* bare (111)-oriented Rh, band of the antisymmetric Rh-O stretch of O bonded to three Rh (4 modes per cell) at the reacting site after the step O2 → O* + O* (O2 dissociates at its O-O bond), in-plane cell area of 1.0 nm²: r2SCAN+rVV10 (remark: such values missed their lab check in r2SCAN+rVV10; the product may have lower forms) lowest harmonic normal-mode frequency within the band 386 cm⁻¹, maximum harmonic wavenumber among the band's modes 405 cm⁻¹
* bare Ir(111), band of the antisymmetric deformation of CH3 bonded to C (2 modes per cell) at the reacting site before the step Et* + H* → C2H6 (earlier: C2H6 dissociates at a bond to H), 1.0 nm² cell: r2SCAN+rVV10 (remark: such values missed their lab check in r2SCAN+rVV10) lowest harmonic normal-mode frequency within the band 1435 cm⁻¹, maximum harmonic wavenumber among the band's modes 1452 cm⁻¹
* hydroxylated α-cristobalite SiO$_{2}$(101) (single silanols, 4.9 OH/nm²), band of the antisymmetric deformation of CH3 bonded to N (8 modes per cell) at the reacting site after the step O-Mo(NMe2)3* → O-MoH(NMe2)2* + MeN=CH2 (earlier: Mo(NMe2)4 binds at O-H and loses NMe2 as HNMe2), in-plane cell area of 1.6 nm²: r2SCAN+rVV10 (remark: such values missed their lab check in r2SCAN+rVV10; the product may have lower forms) lowest harmonic normal-mode frequency within the band 1431 cm⁻¹, maximum harmonic wavenumber among the band's modes 1501 cm⁻¹, harmonic vibrational wavenumber for light polarised along the surface normal 1481 cm⁻¹, harmonic frequency for in-plane polarization 1460 cm⁻¹
* bare (0001)-oriented Ru, band of the antisymmetric deformation of CH3 bonded to three Ru (6 modes per cell) at the reacting site after the step AlMe2* → AlMe* + Me* (earlier: AlMe3 monomer dissociates at its bond to Me), in-plane cell area of 1.0 nm²: r2SCAN+rVV10 (remark: such values missed their lab check in r2SCAN+rVV10; one Me had left the Al atom beforehand, which the equation doesn't show; the product may have lower forms) lowest harmonic normal-mode frequency within the band 1309 cm⁻¹, maximum harmonic wavenumber among the band's modes 1333 cm⁻¹
* Si(111) covered with hydrogen except at the reacting site, band of the bend of SiH bonded to two Cl and Si (2 modes per cell) at the reacting site after the step SiHCl3(g) → SiHCl2* + Cl* (at two neighbouring top atoms (bare Si and bare Si)), in-plane cell area of 1.2 nm²: r2SCAN+rVV10 (remark: the product may have lower forms) lowest harmonic normal-mode frequency within the band 758 cm⁻¹, maximum harmonic wavenumber among the band's modes 780 cm⁻¹, harmonic vibrational wavenumber for light polarised along the surface normal 763 cm⁻¹, harmonic frequency for in-plane polarization 775 cm⁻¹
* hydroxylated h-La$_{2}$O$_{3}$(0001) (10.0 OH nm⁻²), band of the bend of OH bonded to three La (mixed with the antisymmetric La-O stretch of OH bonded to three La; the 6th highest in wavenumber of 6 such; 6 modes per cell), in-plane cell area of 1.2 nm²: r2SCAN+rVV10 (remark: such values missed their lab check in r2SCAN+rVV10; one of several forms of this termination) lowest harmonic normal-mode frequency within the band 376 cm⁻¹, maximum harmonic wavenumber among the band's modes 440 cm⁻¹, harmonic vibrational wavenumber for light polarised along the surface normal 421 cm⁻¹, harmonic frequency for in-plane polarization 404 cm⁻¹
* β-Si$_{3}$N$_{4}$(0001) with 6.0 OH/nm² and 6.0 NH/nm², band of the umbrella of CH3 bonded to N (mixed with the antisymmetric deformation of CH3 bonded to N; 6 modes per cell) at the reacting site after the step O-H* + Hf(NMe2)4 → O-Hf(NMe2)3* + HNMe2, in-plane cell area of 1.5 nm²: r2SCAN+rVV10 (remark: such values missed their lab check in r2SCAN+rVV10; the product may have lower forms) lowest harmonic normal-mode frequency within the band 1418 cm⁻¹, maximum harmonic wavenumber among the band's modes 1457 cm⁻¹
* bare Au(111), band of the antisymmetric deformation of CH3 bonded to N (4 modes per cell) at the reacting site after the step SiMe3(NMe2) → SiMe3* + NMe2*, 1.2 nm² cell: r2SCAN+rVV10 (remark: such values missed their lab check in r2SCAN+rVV10; the real surface's full reconstruction is left out; the product may have lower forms) lowest harmonic normal-mode frequency within the band 1420 cm⁻¹, maximum harmonic wavenumber among the band's modes 1473 cm⁻¹